Simulation summary

## α-cristobalite SiO2(101) with a single-silanol surface concentration of 4.9 × 10¹⁴ cm⁻², reaction O-GaMe2* + MeNH2 → O-GaMe(NHMe)* + CH4 (co-reactant's ligand exchange; following O-H* + GaMe3 → O-GaMe2* + CH4; the grafted Ga is bonded to one O and one OH of the surface), slab area 1.63 nm² per cell
r²SCAN+rVV10 results
position of the slab's highest filled level on the vacuum scale prior to the reaction step: -6.75 eV
position of the initial slab's lowest empty electronic state relative to E_vac: -1.49 eV
outward dipole moment of the cell at the transition state relative to the unreacted surface: 0.68 e Å